First-principles data

At the r2SCAN molecular dynamics level, the recoil ejection of C from the surface of bare WC(0001), ending in W (kick along the outward normal to the C atom, which has 6 C-W bonds to the surface and lies 1.35 Å below the highest atom, 0.88 nm² cell at 0 K) (remark: not checked against measurements; r2SCAN probably overstates the slab's magnetism) shows an outward E_kin of C after escape (estimate for 12.58 eV recoil) of 0.45 eV and an outward E_kin of C after escape (estimate for 14.97 eV recoil) of 3.22 eV. According to RPBE//rev-vdW-DF2, the reaction Mo(CH2CHCH2)Cp(CO)2* + O* → Mo(CH2CHCH2)(CO)2* + cyclo[CH(O)CHCHCHCH]* on Mo(110) (remark: this method puts whole depositions too far uphill) has an energy change of the surface reaction, each species adsorbed on its own of 1.23 eV. According to RPBE ΔSCF on r2SCAN+rVV10 geometries, a surface Si atom (bonded to 3 Co and 3 Si, and to O of the adsorbate; level with the adsorbate-free surface's top heavy atom) beside intact adsorbed Si(OEt)4 on bare CoSi2(111), ending in a Si-Co-Si trilayer (coverage 0.91 per nm²) (remark: its lab check passed, but had no case like this) has a BE(Si 2p3/2) relative to the Fermi edge with single-line experimental calibration of 99.83 eV and a Si 2p3/2 binding energy shift relative to the substrate peak of 0.34 eV. At the r2SCAN+rVV10 level, N2(ads) on bare monoclinic-phase ZrO2(-111) (adsorbed as the whole molecule, 0.75 per square nanometre) shows a deformation energy of the substrate of 0.02 eV, a deformation energy of the adsorbate of 0.00 eV, an adsorbate-surface interaction energy relative to the deformed fragments of -0.39 eV, a nonlocal dispersion contribution to the adsorption energy of -0.12 eV, a ΔZPE of adsorption of 0.04 eV and a maximum harmonic frequency of the adsorbate of 2434 cm^-1. According to ωB97M-V//ωB97X-D3(BJ), the gas-phase ion-pair formation e⁻ + GeEt4 → GeEt3⁺ + C2H5⁻ + e⁻ (remark: not checked against measurements) has an Eth (thermochemical, 0 K) of 9.53 eV. According to DD-r2SCAN, the complex formed by As substituting for Si and H at an interstitial site in alpha-quartz silica in P3_221 (net spin moment: 1 μB for charge -1, 0 μB for charge -2, metastable defect configuration for charge -2) (remark: it has rearranged away from the named sites; one charge is never the lowest (negative U); the pair isn't bound at some charges; such barriers missed their lab check, and real ones can be far lower) has a ΔEb for electron capture, q = -1 (classical, from potential energy curves along the configuration coordinate) of 0.02 eV and an electron capture barrier from Marcus theory (initial charge state -1) of 0.01 eV. At the r2SCAN+rVV10 level, tungsten(110) shows a work function φ of 5.0 eV. At the PBE0-D3(BJ)/SMD//B3LYP-D4 level, the aqueous GeH(SiH3)2-SiH3 + F⁻ reaction (Ge–Si cleavage, SiGe cluster model) (3 additional explicit H₂O, etchant at 1 mol L⁻¹, alternative pathway (direct, no adduct) rather than the lowest found) (remark: this method missed its lab check; rough, as a constrained structure stands in for a saddle; ωB97M-V's barriers for Ge and SiGe are far above those from measured etch rates) shows an overall free-energy barrier ΔG‡ (25 °C, largest climb from the reactants or any earlier minimum) of 187.0 kJ mol⁻¹.